| compound | symmetry | system | theory | remark | result |
|---|---|---|---|---|---|
| Zr₂GaN (zirconium gallium nitride) | R3̄m, no. 166 | - | DFT (LDA) | - | DOS near EF (about ±0.2 eV) 0.375 states/eV per atom; Fermi velocity averaged over the Fermi surface 4.561 10⁵ m/s; GH 85.36 GPa; Hill Young's modulus EH 218.2 GPa; single-crystal elastic constant C11 295.3 GPa; single-crystal elastic constant C12 85.80 GPa |
| Sr₂CaPbTe₄ (strontium calcium lead telluride) | P2/m, no. 10 | uniaxial strain ε = +0.5% along [001] | DFT-r2SCAN | without LO-TO splitting | highest-frequency Γ mode without LO–TO splitting 174 cm^-1 |
| ScSBr | C2/m, no. 12 | - | DFT (LDA) | - | average volume per atom 26.0 Å³ per atom |
| Au₂CaSiSe₂Te₂ | C2, no. 5 | - | DFT-PBEsol | - | E_f -0.47 eV per atom |
| Au-Pt-Zn compound Au₂PtZn₄ | R3̄m, no. 166 | - | DFT-PBEsol | - | lowest Γ-point phonon frequency excluding acoustic modes (imaginary reported as negative) 43.44 cm^-1; phonon-limited in-plane resistivity ρab at room temperature 7.701 micro-ohm cm; c-axis ρe-ph at room temperature 19.90 micro-ohm cm; EPC constant λ 0.299; average distance an electron travels between collisions at room temperature 15.63 nm |
| Hf₄CuGaC₂ (hafnium copper gallium carbide) | P6̄m2, no. 187 | - | DFT-r2SCAN | - | DOS near EF (about ±0.2 eV) 0.466 states/eV per atom |
| Fr₂RbBiH₂F₄ | I4/mmm, no. 139 | - | PET-MAD-S 1.6 (machine-learned potential) | - | average volume per atom 24.2 Å³ per atom |
| SiSn | P6₃mc, no. 186 | external pressure of 1 GPa | PBE0@PBE | - | calculated Eg 1.41 eV |
| AlGe (aluminum germanide) | P1̄, no. 2 | - | optB86b-vdW | - | calculated Eg 0.00 eV |
| ZrSi₂C₃ | Pmm2, no. 25 | - | TPSSh | - | calculated smallest direct gap 1.353 eV |
| thortveitite (scandium pyrosilicate) | C2/m, no. 12 | external pressure of 12 GPa | DD-RSH-CAM | - | calculated smallest direct gap 8.885 eV |
| Ba2Ag2S2Se | C2/m | -1.5% biaxial strain in the (001) plane | N12 | - | calculated smallest direct gap 1.271 eV |